Task: estimate the one-shot HSE06 on r2SCAN+rVV10 orbitals and geometries result for a free-standing (010) film of 6 cation layers cut from polar orthorhombic (Pca21) HfO2 (polar axis c, 2×1 cell, bare, doped with 2 Al for Hf and 1 O vacancy per 53 Å² cell, dopants in the middle layers) (remark: not checked against measurements; the doped film is only metastable).
Answer: energy to dissolve Al from α-alumina, with the displaced host cations forming monoclinic HfO2 0.594 eV per Al

Task: estimate the r2SCAN on r2SCAN+rVV10 geometries result for a freestanding (101)-oriented tetragonal ZrO2 (P42/nmc) thin film with a thickness of 6 cation layers (indexed on a 3.6 × 3.6 × 5.2 Å cell, with 2 H2O taken up on each face, doped with 1 Al for Zr and 1 interstitial H per 45 Å² cell, dopants in the second cation layer) (remark: not checked against measurements).
Answer: solution energy (corundum and H2O consumed, monoclinic ZrO2 formed) 0.572 eV per Al